Compound	System	Method	Remark	Average cation Bader charge in cation layer 1 [e]	Average cation Bader charge in cation layer 2 [e]	Average cation Bader charge in cation layer 3 [e]	Average cation Bader charge in cation layer 4 [e]	Average cation Bader charge in cation layer 5 [e]	Average cation Bader charge in cation layer 6 [e]
shorted Hf0.5Zr0.5O2-based FeCAP (Pca21 phase, (001) orientation) with CoSi2(001) electrodes terminated by silicon	8 cation planes thick, ordered alloy, fluorite-type CoSi2 strained to fit the film, abrupt single-domain model, polarization counted from cubic fluorite, with 1/2 O added and 1/2 H added for each outermost cation at its top interface, polarized toward the top interface, planes counted from the interface that the polarization points away from	r²SCAN+rVV10	not checked against measurements; the electrode is strained by up to 5.1%; an electrode reconstructed	2.57	2.67	2.67	2.67	2.67	2.67